Relaxed structures from a DFT study of Ni(CH2CHCH2)Cp adsorbed on Ni-terminated δ-Ni2Si(100) (axes b < a < c) precovered with 13.4 Si per nm²

They can include metastable forms and reference structures, such as a clean host or a free molecule. Learned potentials proposed many of the starting structures, and made any amorphous part.

A slab (C8H10Ni49Si38, net moment 0.6 μB), relaxed in rev-vdW-DF2 with the first 32 atoms held:
105
Lattice="10.2355 0 0 -0.551 10.2207 0 0 0 27.5" pbc="T T F"
Ni 0.311 1.679 6
Ni 7.85 4.234 6
Ni 5.154 6.789 6
Ni 2.457 9.344 6
Ni 4.737 0.949 6.646
Ni 2.041 3.504 6.646
Ni 9.58 6.059 6.646
Ni 6.883 8.614 6.646
Si 9.008 0.055 6.872
Si 6.311 2.61 6.872
Si 3.615 5.165 6.872
Si 0.918 7.72 6.872
Si 2.542 1.332 7.232
Si -0.155 3.887 7.232
Si 7.384 6.443 7.232
Si 4.687 8.998 7.232
Ni 8.507 2.226 7.459
Ni 5.81 4.782 7.459
Ni 3.114 7.337 7.459
Ni 0.417 9.892 7.459
Ni 6.777 0.401 8.104
Ni 4.081 2.956 8.104
Ni 1.384 5.511 8.104
Ni 8.923 8.067 8.104
Ni 0.762 2.154 8.508
Ni 8.3 4.709 8.508
Ni 5.604 7.264 8.508
Ni 2.907 9.819 8.508
Ni 9.268 0.329 9.154
Ni 6.571 2.884 9.154
Ni 3.874 5.439 9.154
Ni 1.178 7.994 9.154
Si 5.003 1.218 9.287
Si 2.297 3.788 9.303
Si 9.846 6.333 9.299
Si 7.144 8.892 9.318
Si 8.753 2.512 9.729
Si 6.067 5.073 9.69
Si 3.384 7.607 9.69
Si 0.696 10.146 9.722
Ni 2.813 1.618 9.877
Ni 0.106 4.166 9.927
Ni 7.643 6.719 9.916
Ni 4.941 9.254 9.934
Ni 7.205 0.886 10.581
Ni 9.423 8.525 10.635
Ni 4.581 3.481 10.669
Ni 1.859 6.063 10.662
Ni 0.302 1.639 10.991
Ni 7.724 4.202 11.114
Ni 2.401 9.182 11.145
Ni 5.047 6.681 11.192
Ni 4.674 0.936 11.551
Ni 2.011 3.452 11.569
Ni 9.581 6.03 11.566
Ni 6.863 8.543 11.603
Si 8.381 10.202 11.867
Si 6.238 2.532 12.01
Si 3.534 5.102 11.959
Si 2.468 1.236 12.083
Si 7.366 6.363 12.143
Si 0.856 7.647 12.12
Si -0.201 3.844 12.179
Si 4.63 8.964 12.181
Ni 8.53 2.165 12.4
Ni 0.315 9.915 12.516
Ni 5.842 4.723 12.82
Ni 3.095 7.355 12.882
Ni 6.685 0.358 13.042
Ni 1.344 5.412 13.117
Ni 3.873 2.808 13.189
Ni 8.879 7.892 13.243
Si 5.193 6.792 13.705
Si 7.8 3.994 13.794
Si 2.245 9.29 13.808
Si 4.549 0.787 14.045
Si 0.009 1.368 13.999
Si 1.695 3.16 14.021
Si 9.428 5.807 14.072
Si 6.83 8.551 14.095
Si 7.972 1.779 14.684
Si 4.59 4.348 14.69
Si -0.058 9.246 14.74
Si 2.954 6.032 14.759
Si 6.436 0.129 15.467
Si 0.911 4.89 15.516
C 5.258 4.165 16.472
H 2.69 8.701 16.513
H 5.616 3.123 16.582
H 6.143 4.815 16.574
H 2.698 3.143 16.854
Ni 2.487 5.88 17.012
H 0.245 7.67 17.037
C 2.458 7.98 17.293
C 4.242 4.471 17.528
C 2.994 3.882 17.603
C 1.156 7.448 17.588
C 3.363 7.476 18.27
H 4.426 7.699 18.319
H 4.611 5.016 18.4
H 2.449 3.837 18.546
C 1.27 6.623 18.741
H 0.461 6.069 19.209
C 2.623 6.66 19.172
H 3.037 6.103 20.011

A slab (C8H10Ni49Si38), relaxed in rev-vdW-DF2 with the first 32 atoms held:
105
Lattice="10.2355 0 0 -0.551 10.2207 0 0 0 27.5" pbc="T T F"
Ni 0.311 1.679 6
Ni 7.85 4.234 6
Ni 5.154 6.789 6
Ni 2.457 9.344 6
Ni 4.737 0.949 6.646
Ni 2.041 3.504 6.646
Ni 9.58 6.059 6.646
Ni 6.883 8.614 6.646
Si 9.008 0.055 6.872
Si 6.311 2.61 6.872
Si 3.615 5.165 6.872
Si 0.918 7.72 6.872
Si 2.542 1.332 7.232
Si -0.155 3.887 7.232
Si 7.384 6.443 7.232
Si 4.687 8.998 7.232
Ni 8.507 2.226 7.459
Ni 5.81 4.782 7.459
Ni 3.114 7.337 7.459
Ni 0.417 9.892 7.459
Ni 6.777 0.401 8.104
Ni 4.081 2.956 8.104
Ni 1.384 5.511 8.104
Ni 8.923 8.067 8.104
Ni 0.762 2.154 8.508
Ni 8.3 4.709 8.508
Ni 5.604 7.264 8.508
Ni 2.907 9.819 8.508
Ni 9.268 0.329 9.154
Ni 6.571 2.884 9.154
Ni 3.874 5.439 9.154
Ni 1.178 7.994 9.154
Si 5.002 1.226 9.299
Si 2.303 3.784 9.302
Si 9.842 6.335 9.289
Si 7.146 8.892 9.318
Si 8.754 2.511 9.736
Si 6.067 5.064 9.684
Si 3.384 7.611 9.703
Si 0.693 10.151 9.712
Ni 2.813 1.613 9.896
Ni 0.106 4.166 9.919
Ni 7.637 6.714 9.921
Ni 4.943 9.265 9.925
Ni 7.205 0.897 10.588
Ni 1.866 6.05 10.647
Ni 9.42 8.54 10.635
Ni 4.594 3.489 10.688
Ni 0.297 1.621 11.003
Ni 7.698 4.178 11.129
Ni 2.391 9.221 11.135
Ni 5.052 6.646 11.171
Ni 9.546 6.029 11.541
Ni 4.673 0.967 11.569
Ni 2.01 3.444 11.553
Ni 6.846 8.526 11.595
Si 8.378 10.185 11.896
Si 3.532 5.084 12.003
Si 2.473 1.267 12.122
Si 6.239 2.537 12.068
Si 0.842 7.644 12.091
Si 10.024 3.842 12.167
Si 7.347 6.337 12.155
Si 4.613 8.976 12.164
Ni 8.542 2.156 12.417
Ni 0.329 9.921 12.567
Ni 3.077 7.354 12.797
Ni 5.837 4.696 12.909
Ni 6.699 0.348 13.025
Ni 1.321 5.401 13.024
Ni 8.876 7.89 13.227
Ni 3.868 2.876 13.255
Si 5.156 6.771 13.636
Si 2.267 9.248 13.823
Si 7.814 3.99 13.855
Si 4.555 0.774 14.027
Si 0.053 1.389 14.02
Si 1.706 3.239 14.061
Si 9.466 5.807 14.065
Si 6.809 8.52 14.065
Si 7.997 1.752 14.684
Si 4.481 4.463 14.836
Si -0.045 9.193 14.78
Si 2.962 6.39 14.939
Si 6.454 0.096 15.434
Si 1.059 5.082 15.473
H 6.239 6.461 16.047
H 4.083 8.313 16.116
H 3.823 1.959 16.465
C 3.575 7.396 16.474
C 5.812 6.207 17.022
H 2.686 7.717 17.039
Ni 4.688 4.556 17.067
C 4.126 2.601 17.288
H 6.347 2.212 17.43
C 4.502 6.606 17.357
C 5.465 2.714 17.817
H 6.557 6.075 17.811
H 2.177 3.493 17.972
C 3.251 3.388 18.103
H 4.267 6.665 18.424
C 5.409 3.591 18.921
C 4.053 4.018 19.089
H 6.256 3.924 19.516
H 3.698 4.716 19.844

A slab (C8H10Ni49Si38), relaxed in rev-vdW-DF2 with the first 32 atoms held:
105
Lattice="10.2355 0 0 -0.551 10.2207 0 0 0 27.5" pbc="T T F"
Ni 0.311 1.679 6
Ni 7.85 4.234 6
Ni 5.154 6.789 6
Ni 2.457 9.344 6
Ni 4.737 0.949 6.646
Ni 2.041 3.504 6.646
Ni 9.58 6.059 6.646
Ni 6.883 8.614 6.646
Si 9.008 0.055 6.872
Si 6.311 2.61 6.872
Si 3.615 5.165 6.872
Si 0.918 7.72 6.872
Si 2.542 1.332 7.232
Si -0.155 3.887 7.232
Si 7.384 6.443 7.232
Si 4.687 8.998 7.232
Ni 8.507 2.226 7.459
Ni 5.81 4.782 7.459
Ni 3.114 7.337 7.459
Ni 0.417 9.892 7.459
Ni 6.777 0.401 8.104
Ni 4.081 2.956 8.104
Ni 1.384 5.511 8.104
Ni 8.923 8.067 8.104
Ni 0.762 2.154 8.508
Ni 8.3 4.709 8.508
Ni 5.604 7.264 8.508
Ni 2.907 9.819 8.508
Ni 9.268 0.329 9.154
Ni 6.571 2.884 9.154
Ni 3.874 5.439 9.154
Ni 1.178 7.994 9.154
Si 5.002 1.231 9.312
Si 2.304 3.781 9.312
Si 9.844 6.333 9.321
Si 7.143 8.89 9.28
Si 8.765 2.511 9.702
Si 6.081 5.048 9.684
Si 3.384 7.597 9.742
Si 0.66 10.185 9.714
Ni 2.809 1.621 9.909
Ni 0.095 4.152 9.931
Ni 7.643 6.706 9.919
Ni 4.952 9.279 9.91
Ni 7.283 0.922 10.648
Ni 1.85 5.95 10.58
Ni 9.362 8.585 10.622
Ni 4.591 3.498 10.7
Ni 2.414 9.355 10.988
Ni 0.198 1.62 11.129
Ni 5.114 6.62 11.126
Ni 7.722 4.12 11.173
Ni 6.858 8.581 11.529
Ni 4.691 0.934 11.572
Ni 2.067 3.439 11.588
Ni 9.495 6.012 11.599
Si 0.825 7.637 11.872
Si 6.241 2.535 12.038
Si 2.502 1.277 12.149
Si 3.551 5.079 12.081
Si 8.389 10.202 12.075
Si -0.173 3.816 12.177
Si 7.286 6.384 12.154
Si 4.648 8.95 12.151
Ni 3.028 7.373 12.348
Ni 0.454 9.813 12.526
Ni 8.532 2.202 12.803
Ni 5.739 4.779 12.911
Ni 6.696 0.345 13.028
Ni 1.337 5.419 13.03
Ni 8.766 8.001 13.207
Ni 4.058 2.746 13.334
Si 7.841 4.241 13.693
Si 4.893 6.746 13.745
Si 0.253 1.491 13.799
Si 6.637 8.449 13.998
Si 2.166 9.066 13.987
Si 4.468 0.569 14.068
Si 1.913 3.303 14.069
Si 9.5 5.982 14.087
Si 2.662 6.8 14.615
Si -0.254 9.395 14.742
Si 7.521 1.921 14.9
Si 5.684 3.517 14.962
Si 1.122 5.178 15.448
Si 5.782 10.159 15.43
H 5.896 6.809 16.094
H 9.281 3.195 16.195
C 8.532 2.424 16.449
H 9.098 1.538 16.798
H 3.594 5.584 16.903
C 5.768 6.216 16.995
Ni 6.046 4.16 17.154
H 5.97 1.537 17.377
C 4.541 5.58 17.434
C 7.648 2.917 17.566
C 6.413 2.357 17.944
C 6.751 6.017 17.991
H 7.781 6.366 17.953
H 8.192 3.478 18.335
C 4.784 5.001 18.7
H 6.088 2.416 18.985
C 6.152 5.243 19.03
H 4.072 4.433 19.291
H 6.662 4.877 19.92
